First-principles data

InGaZnO4 (amorphous, low density, 5.53 g/cm³), O atom (neighbours Ga at 1.85 Å (which has 4 O), Zn at 2.03 Å (3 O), In at 2.07 Å (5 O); 3.57 Å from the defect) at an O vacancy holding one H (charge +1; as H on metal; the missing O was bonded to 3 In and 1 Zn; nearest metals In at 1.8 Å, In at 2.5 Å, In at 2.8 Å, In at 2.9 Å and Zn at 3.0 Å); LAK ΔSCF on r2SCAN geometries (remark: not checked against measurements; a learned potential made the glass; without the cell's charged background, about 0.2 eV higher per unit of positive charge); core-level O 1s binding-energy shift (relative to its element's mean in the defect-free film) -0.18 eV
Os grown pseudomorphically on Pd(111), 3 ML film; r2SCAN+rVV10 (remark: the program warned about an electronic state; the slab's magnetism may be an artefact); work function 5.42 eV; shortest distance from the first layer to substrate Pd 2.73 Å; Bader charge per atom of the first layer 0.04 e; magnitude of the top layer's Hirshfeld spin moment per atom 0.01 μB; top layer's d-band centre relative to the Fermi level -1.65 eV
gaseous RuOF2, name: difluorooxoruthenium; ωB97M-V//ωB97X-D3(BJ); ground-state spin multiplicity 1
amorphous In-Ga-Zn oxide (In:Ga:Zn = 1:2:1), O atom (bonded to 2 In and 1 Ga; 3.89 Å from the defect) at interstitial H (charge -1; as a hydroxyl; nearest metals Zn at 2.3 Å, Zn at 2.4 Å, Ga at 2.5 Å, In at 2.7 Å and In at 3.0 Å); DFT (r2SCAN) (remark: not checked against measurements; a learned potential made the glass; metals trap two of the electrons, and in HSE06 such forms are almost never as stable as charge +1; without the cell's charged background, about 0.2 eV higher per unit of positive charge; with the core hole its sign may differ); initial-state O 1s binding-energy shift (relative to its element's mean in the defect-free film) -0.42 eV; initial-state O 1s binding-energy shift (relative to the same atom without the defect) -0.03 eV
In2O3 with an amorphous structure, In atom (bonded to 6 O; 3.47 Å from the defect) at an O vacancy holding one H (charge +1; as H on metal; the missing O was bonded to 4 In; nearest metals In at 2.0 Å, In at 2.5 Å, In at 2.6 Å, In at 3.0 Å and In at 3.7 Å); DFT (r2SCAN) (remark: not checked against measurements; a learned potential made the glass; without the cell's charged background, about 0.2 eV higher per unit of positive charge; with the core hole its sign may differ); initial-state In 1s binding-energy shift (relative to its element's mean in the defect-free film) -0.05 eV; initial-state In 1s binding-energy shift (relative to the same atom without the defect) -0.05 eV
α-Al2BaGe2, r2SCAN-optimized geometry with lattice parameters b < a < c; DFT (r2SCAN) (remark: its Fermi surface is small, so slight doping could change this greatly); ballistic conductance per area (across the (111) plane) 0.0354 ×10¹⁵ S/m²
amorphous indium gallium zinc oxide with an atomic ratio of In:Ga:Zn = 5:1:3, O atom (neighbours Zn at 1.96 Å (which has 4 O), Zn at 2.02 Å (5 O), In at 2.13 Å (6 O), In at 2.16 Å (6 O)), undefected host, quenched structure no. 2, broadening width 1 eV, energies corrected to reproduce the experimental peak in ZnO; r2SCAN with half a core hole (remark: such values missed their lab check; a learned potential made the glass); onset of the O K-edge absorption (where the cross-section reaches 0.25 Mb) 531.80 eV; centroid of the O K-edge absorption (over 528 to 548 eV) 538.74 eV; peak energy of the O K-edge absorption (the only peak) 537.6 eV
amorphous In-Ga-Zn oxide (In:Ga:Zn = 2:1:1), O atom (bonded to 1 In and 2 Zn; 3.00 Å from the defect) at interstitial H (charge -1; as a hydroxyl; nearest metals Ga at 2.3 Å, Ga at 2.4 Å, Zn at 2.6 Å, Zn at 2.6 Å and Zn at 2.6 Å); DFT (r2SCAN) (remark: not checked against measurements; a learned potential made the glass; it may ionize in a larger cell; metals trap two of the electrons, and in HSE06 such forms are almost never as stable as charge +1; without the cell's charged background, about 0.2 eV higher per unit of positive charge; with the core hole its sign may differ); initial-state O 1s binding-energy shift (relative to its element's mean in the defect-free film) -0.54 eV; initial-state O 1s binding-energy shift (relative to the same atom without the defect) 0.26 eV